MgZr₃PdPt₂Al₂(0 1 0) surface [No. 38] (MgZrPd-terminated, with Al beneath) was studied in r²SCAN, where its workfunction equals 4.04 eV.
A Se dopant on an O site in monoclinic zirconium(IV) oxide [No. 14] (crystallographic site 4e, x/a = 0.43, y/b = 0.17, z/c = 0.66) was studied in HSE06 (remark: further charges may be stable), where its trap level Et − Ev (4+/2+) equals 1.74 eV, its trap depth Ec − Et (4+/2+) equals 3.52 eV, its trap level Et − Ev (2+/0) equals 2.38 eV and its trap depth Ec − Et (2+/0) equals 2.87 eV.
CaIn₂P₂(101̄1) surface [No. 194] (terminated by a half-occupied layer of CaIn₂, with In beneath) was studied in r²SCAN, where its γ_surf equals 0.91 J m⁻².
Within r²SCAN, the (01-12) surface of TlAgO2 [R-3m] (ending in O over TlAg) is found to have an isotropic part of the surface stress tensor (positive for tension) of 1.1 N/m.
A neutral vacant Zr site in Zr₂Zn [No. 139] (Zr-rich conditions) was studied in r²SCAN, where its formation energy without structural relaxation equals 2.70 eV.
Within HSE06, a random alloy of ZnSn0.875Ge0.125P2 [I-42d] is found to have an Eg to the CB edge at the BZ-boundary k-point (0.5, 0.5, 0) of 1.89 eV, an Ec(k ≈ (0.14, 0, 1)) − E_VBM of 1.95 eV and an Ec(k ≈ (0, 0, 0.66)) − E_VBM of 2.09 eV.
Within r2SCAN+rVV10, the (001) surface of BaCaGeS4 [P21/m] (ending in Ba over S) is found to have a perpendicular relaxation of the outermost barium atoms away from the slab's central plane of -0.31 angstrom.
The (001) surface of BaIn2Te2S2 [Cccm] (ending in half a plane of Ba over Te, from the bulk band edges) was studied in r2SCAN+rVV10, where its electron affinity χ equals 2.52 eV.
Within r2SCAN+rVV10 with HSE06 band edges, a Sn dopant on a Sb site in SbPO₄ (antimony orthophosphate) [No. 11] is found to have a no-phonon line energy for electron trapping by the defect in charge state 0 of 3.50 eV, a relaxation energy for electron capture in charge state 0 of 1.28 eV, a mean phonon energy ħω for electron capture at q = 0 of 71 meV, a HR factor S, lower limit (e⁻ capture, charge state 0) of 18.0, a classical ΔEb for nonradiative electron capture at charge 0 of 0.96 eV and an emission peak energy for radiative electron capture in charge state 0 of 2.22 eV.
Within HSE06, interstitial H in MgCdSi₂As₄ [No. 82] is found to have a trap level Et − Ev (1+/1-) of 1.11 eV and a trap depth Ec − Et (1+/1-) of 0.77 eV.
Within r²SCAN, La₄Ga₂O₉(0 1 1) surface [No. 14] (terminated by 2 O (out of 3 O), with O, O, 2 Ga, 2 La, O (out of 3 O) and O beneath, from the bulk band edges) is found to have an electron affinity χ of 2.14 eV.
Within r2SCAN with HSE06 band edges, a C dopant on an Al site in TiFeIrAl [No. 216] is found to have a no. of unpaired e⁻ (charge +1) of 0.00 and a no. of unpaired e⁻ (charge 0) of 1.